First-principles data

| Crystal | Symmetry | System | Functional | Remark | Mean radial shift ⟨Δr⟩ of the defect's first neighbours (negative if inward) [angstrom] | Greatest distance moved by any host atom [angstrom] |
|---|---|---|---|---|---|---|
| monoclinic ZrBaSiO5 | C2/c, No. 15 | neutral Zr vacancy (V_Zr), periodic cell with 32 atoms | r²SCAN | - | 0.035 | 0.805 |
| monoclinic Ge2Si9C | Cm, No. 8 | neutral Si-on-Ge antisite defect (Si_Ge) (site 1 of 2), periodic cell with 48 atoms | r²SCAN | - | -0.062 | 0.063 |
| tetragonal Al6RhBa | P4/mmm, No. 123 | neutral Ba vacancy (V_Ba), periodic cell with 32 atoms | r²SCAN | - | -0.055 | 0.179 |
| tetragonal VNb2HfC4 | I4/mmm, No. 139 | neutral Nb-on-Hf antisite defect (Nb_Hf), periodic cell with 32 atoms | r²SCAN | - | -0.017 | 0.024 |
| orthorhombic NaH3O2 | Pbca, No. 61 | neutral Na vacancy (V_Na), periodic cell with 48 atoms | rVV10 | - | 0.037 | 0.205 |
| monoclinic Ga4HgAs4S | Cm, No. 8 | neutral Ga vacancy (V_Ga) (site 3 of 4), periodic cell with 30 atoms | r²SCAN | - | -0.209 | 0.255 |
| tetragonal FeRuCaP2 | I-4m2, No. 119 | neutral Ru-on-P antisite defect (Ru_P), periodic cell with 25 atoms | GGA-PBEsol | - | 0.035 | 0.046 |
| rhombohedral Au2PtIrBa6 | R3, No. 146 | neutral Au vacancy (V_Au) (site 1 of 2), periodic cell with 30 atoms | r²SCAN | - | 0.021 | 0.107 |
| tetragonal GaInLi2Se4 | I-4, No. 82 | neutral In vacancy (V_In), periodic cell with 40 atoms | r²SCAN | - | -0.580 | 0.786 |
| rhombohedral Zn5Cd2S6Se | R3m, No. 160 | neutral S vacancy (V_S) (site 1 of 6), periodic cell with 42 atoms | r²SCAN | - | -0.204 | 0.603 |
| tetragonal Rh9MoTa2 | P4/mmm, No. 123 | neutral Mo vacancy (V_Mo), periodic cell with 48 atoms | r²SCAN | - | 0.011 | 0.088 |
| tetragonal GaAgAu5 | P4/mmm, No. 123 | neutral Ag vacancy (V_Ag), periodic cell with 28 atoms | r²SCAN | - | -0.052 | 0.053 |
| trigonal MoHf3C2Si2 | P3m1, No. 156 | neutral Hf vacancy (V_Hf) (site 3 of 3), periodic cell with 32 atoms | r²SCAN | - | 0.018 | 0.200 |
| tetragonal GaNi14V | P4/mmm, No. 123 | neutral Ni vacancy (Vac_Ni) (site 5 of 5), periodic cell with 32 atoms | r²SCAN | doubtful | -0.028 | 0.102 |
| RhCo4Ga5 | P4/mmm | neutral Ga vacancy (site 3 of 3), 40-atom cell | r²SCAN | doubtful | -0.020 | 0.116 |
| tetragonal Al2ZnCuY | I4mm, No. 107 | neutral Al-on-Y antisite defect (Al_Y), periodic cell with 25 atoms | r²SCAN | - | -0.004 | 0.117 |
| rhombohedral MnCoCa3O6 | R-3c, No. 167 | neutral Co vacancy (V_Co), periodic cell with 44 atoms | r²SCAN | - | 0.128 | 0.141 |
| GeSi6C | Pmm2 | neutral Si vacancy (site 4 of 6), 32-atom cell | r²SCAN | - | -0.239 | 0.478 |
| rhombohedral ZnIr3Y2 | R-3m, No. 166 | neutral Ir-on-Y antisite defect (Ir_Y), periodic cell with 24 atoms | r²SCAN | - | -0.060 | 0.352 |
| monoclinic Mo3WSe5Te3 | Pm, No. 6 | neutral W-on-Te antisite defect (W_Te) (site 3 of 3), periodic cell with 24 atoms | r2SCAN+rVV10 | - | -0.077 | 0.108 |
| tetragonal GaRh2V | I4/mmm, No. 139 | neutral vanadium vacancy (Vac_V), periodic cell with 32 atoms | r²SCAN | - | 0.009 | 0.117 |
| monoclinic Sn6InCu3Au2 | Cm, No. 8 | neutral Sn vacancy (V_Sn) (next to 4 Au and 2 Cu), periodic cell with 36 atoms | r²SCAN | - | 0.109 | 0.268 |
| monoclinic Sn4Cu6Ag5Ni | Pm, No. 6 | neutral Ag-on-Cu antisite defect (Ag_Cu) (next to 2 Ag, 4 Cu, 2 Ni and 4 Sn), periodic cell with 32 atoms | GGA-PBEsol | - | 0.054 | 0.097 |
| monoclinic In6ZnGeN8 | Pm, No. 6 | neutral In vacancy (V_In) (site 6 of 6), periodic cell with 32 atoms | r²SCAN | - | 0.164 | 0.181 |